Calculated properties

Compound	Symmetry	Case	Functional	Remark	Computed band gap Eg [eV]
SnCdO₂	No. 11	(100) surface, 11.9 Å thick layer	HSE06	-	1.77
Li₂RbF₃	No. 139	(100) surface, 5.8 Å thick layer	GW (G0W0@r2SCAN)	doubtful	9.77
Al₂GaMg₂	No. 10	(001) surface, 13.8 Å thick layer	rMS-RPBEl	-	0.00
α-Na₂CO₃	-	-	DD-r2SCANH	-	8.03
BiMnO₄	No. 65	(010) surface, 13.5 Å thick layer	PBEsol+DMFT	-	0.00
InZn₂Mg₃	No. 123	(110) surface, 6.9 Å thick layer	PBEsol	-	0.00
HfNb2Ga2	P4/mbm	(100) surface, 7.0 Å film	vdW-DF-C09	-	0.00
Al₂GaScN₄	No. 6	-	HSE06	-	4.43
Pd₄LaCaGe₂	No. 187	(112̄0) surface, 6.5 Å thick layer	r²SCAN	-	0.00
Sn₂InSe₄	No. 122	(110) surface, 3.5 Å thick layer	HSE06	-	0.00
Ag₂Au₅	No. 15	(100) surface, 12.8 Å thick layer	HISS	-	0.00
CeTeCl	No. 129	(001) surface, 8.1 Å thick layer	HISS	doubtful	1.98
W₃Ti₂	-	slab cut parallel to the (0001) plane, parent-cubic {111} orientation, thickness of about 9 Å, with replacement of the outermost titanium by aluminum	PBEsol	-	0.00
AlInZr₂	No. 119	-	TM	-	0.00
CaNiCN	P4/nmm	(100) surface, 5.1 Å film	TM	-	0.00
Mg₂BaGe₂	No. 139	-	rVV10	-	0.00